| Formula | Symmetry | System | Theory | Calculated bandgap energy [eV] |
|---|---|---|---|---|
| NaAg$_4$Br$_5$ | I4/mmm | biaxial ε$_∥$ = +0.8%, (001) plane | DFT-HSE06 | 2.29 |